{"formula": "ordered In₀.₇₅Sc₀.₂₅N", "sg": "P3m1", "xc": "LAK", "volume [Å³/atom]": 16}
{"formula": "PbSrPt2O6", "sg": "P-6m2", "xc": "GGA-PBEsol", "remark": "without LO-TO splitting", "top optical phonon [cm-1]": 619}
{"formula": "NaV₂O₅ (sodium vanadium oxide)", "sg": "Pmmn", "case": "starting structure Pmn2_1", "xc": "GGA-PBEsol", "largest spin moment on one atom [μB]": 0.534, "energy relative to the Cmcm structure [meV/atom]": -31.43}
{"formula": "Ba₂SbVO₆", "sg": "Pm", "xc": "GGA-PBEsol", "remark": "doubtful: the k-mesh, or the interpolation on it, may be too coarse", "largest spin moment on one atom [μB]": 0.378}
{"formula": "Pt₃NiSi₄ (platinum nickel silicide)", "sg": "P2₁/m", "case": "shear strain of +1.2% between the [100] and [010] directions", "xc": "GGA-PBEsol", "mean distance to the nearest neighbour [Å]": 2.363, "shortest distance from Ni to its first shell of neighbours [Å]": 2.286, "longest distance from Ni to its first shell of neighbours [Å]": 2.471}
{"formula": "ordered Ba₀.₅Ca₀.₅Mg₂P₂", "sg": "P2/m", "xc": "GGA-PBEsol", "mean electron mass [m_e]": 0.36}
{"formula": "ordered Zr₀.₅Ti₀.₅Si₂", "sg": "F222", "case": "+3% [001] uniaxial strain, lateral dimensions fixed", "xc": "r²SCAN", "density of states within about 0.2 eV of the Fermi level [states/eV per atom]": 0.342}
{"formula": "HfNbP₂ (hafnium niobium phosphide)", "sg": "P6̄m2", "case": "under uniaxial strain of +1.5% in the [11̄00] direction", "xc": "GGA-PBEsol", "volume [Å³/atom]": 17}
{"formula": "PdNi intermetallic", "sg": "Pmmn", "xc": "SevenNet-l3i5 (machine-learned potential)", "remark": "without LO-TO splitting", "top optical phonon [cm-1]": 257}
{"formula": "HgSiNSb", "sg": "P3m1", "xc": "GGA-PBE", "calculated band gap [eV]": 0.0}
{"formula": "ordered Mg₀.₂₅Cd₀.₇₅O", "sg": "P4̄3m", "xc": "GGA-PBE", "density [g/cm³]": 5.631, "mean distance to the nearest neighbour [Å]": 2.088, "lattice constant a [Å]": 5.006, "mean distance from the Cd site to its 4 nearest neighbours [Å]": 2.228}
{"formula": "ordered Rb₀.₅Na₀.₅HO", "sg": "Pm", "case": "biaxially strained by +1% in the (001) plane", "xc": "SevenNet-0 (machine-learned potential)", "energy relative to the unstrained cell [meV/atom]": 0.445, "mean in-plane stress, positive in tension [GPa]": 0.408}
{"formula": "BaMnPAs", "sg": "I4/mmm", "case": "pressure: 2 GPa", "xc": "GGA-PBEsol", "lattice constant a [Å]": 3.868, "lattice constant c [Å]": 22.90, "density [g/cm³]": 5.780, "mean distance to the nearest neighbour [Å]": 2.660, "shortest distance from Mn to its first shell of neighbours [Å]": 2.314, "longest distance from Mn to its first shell of neighbours [Å]": 2.314}
{"formula": "CdSnO₃ (cadmium tin oxide)", "sg": "C2/m", "xc": "AM05", "remark": "doubtful: it includes the strain energy of another functional's geometry", "energy of formation [eV/atom]": -1.3}
{"formula": "Mg₆SiSnGe", "sg": "Imm2", "xc": "HSEsol", "remark": "doubtful: the step to a band edge, which was taken from another method's bands, may not hold here", "calculated band gap [eV]": 0.5}
{"formula": "BaPbZr₂O₆ (barium lead zirconium oxide)", "sg": "P4/mmm", "case": "under uniaxial strain of +1.6% in the [001] direction", "xc": "HSE06@PBE", "calculated band gap [eV]": 4.6}
{"formula": "ScYN₂ (scandium yttrium nitride)", "sg": "P4/mmm", "xc": "LAK", "calculated band gap [eV]": 0.6}
{"formula": "Lu2GaAlO6", "sg": "P-6m2", "xc": "MACE-MPA-0+D3(BJ) (machine-learned potential)", "remark": "without LO-TO splitting", "top optical phonon [cm-1]": 784}
{"formula": "PtPdAu₂ intermetallic", "sg": "P2/m", "case": "under uniaxial strain of +0.5% in the [001] direction", "xc": "GGA-PBE", "calculated band gap [eV]": 0.0}
{"formula": "ordered Na₀.₅Li₀.₅NbO₃", "sg": "R3", "case": "-2.4% [0001] uniaxial strain, lateral dimensions fixed", "xc": "GLLB-SC", "mean electron mass [m_e]": 1.73}
{"formula": "ordered In₀.₇₅Al₀.₁₂₅Ga₀.₁₂₅S", "sg": "Amm2", "xc": "GGA-PBE", "energy of formation [eV/atom]": -0.6}
{"formula": "B1 CaSe", "xc": "GGA-PBE", "volume [Å³/atom]": 26}
{"formula": "LaMnAg₂ intermetallic", "sg": "P4/mmm", "xc": "PET-OMat-S (machine-learned potential)", "shear modulus (Hill average) [GPa]": 20.60, "Young's modulus (Hill average) [GPa]": 55.39, "elastic constant C11 [GPa]": 64.50, "elastic constant C12 [GPa]": 51.20, "elastic constant C13 [GPa]": 55.22, "elastic constant C33 [GPa]": 95.25}
{"formula": "BiPb₂TaO₆ (bismuth lead tantalum oxide)", "sg": "Pmm2", "xc": "r²SCAN", "volume [Å³/atom]": 17}